Formula & Space group & Case & Method & Density of states within about 0.2 eV of the Fermi energy [states/eV per atom] & Mean magnitude of the group velocity on the Fermi surface [10⁵ m/s] & Maximum spin magnetic moment on a single atom [μ_B] \\
\hline
molybdenum niobium nitride MoNbN$_2$ & P4/mmm & in the HfNbN$_2$ lattice & GGA-PBE & 0.738 & 4.819 & 0.000 \\